[DFT-r2SCAN] La4IrAu [P21/m]: absorption cross section per particle volume (C_abs/V) for a small sphere immersed in water, 400 to 700 nm = 24 μm²/μm³, absorption cross section per particle volume (C_abs/V) for a small sphere immersed in water, 700 to 1350 nm = 4.7 μm²/μm³
[DFT-r2SCAN] Ta5GaGe2 [I4/mcm]: absorption cross section per particle volume (C_abs/V) for a small sphere immersed in water, 400 to 700 nm = 12 μm²/μm³, absorption cross section per particle volume (C_abs/V) for a small sphere immersed in water, 700 to 1350 nm = 4.8 μm²/μm³
[DFT-r2SCAN] TiTa2NbC4 [P2/m]: absorption cross section per particle volume (C_abs/V) for a small sphere immersed in water, 400 to 700 nm = 19 μm²/μm³, absorption cross section per particle volume (C_abs/V) for a small sphere immersed in water, 700 to 1350 nm = 8.0 μm²/μm³
[DFT-r2SCAN] InGa3Al [C2/m]: absorption cross section per particle volume (C_abs/V) for a small sphere immersed in water, 400 to 700 nm = 4.4 μm²/μm³, absorption cross section per particle volume (C_abs/V) for a small sphere immersed in water, 700 to 1350 nm = 1.3 μm²/μm³
[DFT-r2SCAN] ScHfSnC [P-3m1]: absorption cross section per particle volume (C_abs/V) for a small sphere immersed in water, 400 to 700 nm = 16 μm²/μm³, absorption cross section per particle volume (C_abs/V) for a small sphere immersed in water, 700 to 1350 nm = 5.2 μm²/μm³
[DFT-r2SCAN] Pd7Pt2Ga2 [Imm2]: absorption cross section per particle volume (C_abs/V) for a small sphere immersed in water, 400 to 700 nm = 16 μm²/μm³, absorption cross section per particle volume (C_abs/V) for a small sphere immersed in water, 700 to 1350 nm = 3.7 μm²/μm³
[DFT-r2SCAN] La6Mg5Ag [Cmmm]: absorption cross section per particle volume (C_abs/V) for a small sphere immersed in water, 400 to 700 nm = 22 μm²/μm³, absorption cross section per particle volume (C_abs/V) for a small sphere immersed in water, 700 to 1350 nm = 5.0 μm²/μm³
[r2SCAN+rVV10] In2SnBi [Pmmn]: absorption cross section per particle volume (C_abs/V) for a small sphere immersed in water, 400 to 700 nm = 6.2 μm²/μm³, absorption cross section per particle volume (C_abs/V) for a small sphere immersed in water, 700 to 1350 nm = 1.9 μm²/μm³